Simulation summary

DFT-r2SCAN run on 4H-carborundum, substitutional Al on the C site (AlC), lowest-energy configuration for each charge state (remark: the same atoms are lower as another defect; not checked against measurements) finished: lowest principal value of the force dipole tensor at defect charge q = 0 (positive when it dilates the crystal) = 18.9 eV, intermediate principal elastic dipole component, charge 0 (sign convention: positive = expansive) = 29.2 eV, elastic dipole tensor, max. principal value (q = 0, > 0 for expansion) = 31.3 eV
DFT-HSE06 run on baddeleyite-type hafnium(IV) oxide, Co interstitial (Coᵢ), lowest-energy configuration for each charge state (remark: the supercell may bias an open shell's anisotropy; not checked against measurements) finished: lowest eigenvalue of the elastic dipole tensor in charge state +1, with the Fermi level at the VBM (positive for lattice expansion) = 1.8 eV, intermediate principal value of the force dipole tensor (elastic dipole, positive for dilation of the crystal) in the +1 charge state, E_F at the valence band top = 8.2 eV, largest principal value of the elastic dipole tensor in charge state +1 with the Fermi level at the VBM (positive for lattice expansion) = 12.7 eV